| Crystal | Symmetry | Case | Functional | Remark | Conduction-band effective mass [m_e] | measured |
|---|---|---|---|---|---|---|
| Zr3HfO8 | P4/mmm | at 3 GPa | r²SCAN | - | 0.89 | - |
| monoclinic LiNbO3 | C2/m, monoclinic | +0.5% axial strain in the [010] direction | r2SCAN+rVV10 | doubtful | 1.34 | - |
| orthorhombic Sn3GeO8 | Pmmm, orthorhombic | ε_biax = -1% in the (001) plane | GGA-PBEsol | - | 0.19 | - |
| 8H-SiC | P63mc | -0.75% uniaxial strain along [11-20] | optB88-vdW | - | 0.39 | unstrained SiC (phase not stated): electron mass 0.6 m_e |
| In5GaSe6 | - | free-standing 2D crystal, -1.5% equibiaxial in-plane strain | GLLB-SC | - | 0.21 | - |
| orthorhombic MgSiAs2O8 | Amm2, orthorhombic | - | mBJ | - | 0.51 | - |
| tetragonal CdHgBr4 | P-4m2, tetragonal | - | PW91 | - | 0.29 | - |
| BaCaTi2O6 | P4/mmm | -2% uniaxial strain along [001] | GGA-PBE | - | 0.59 | - |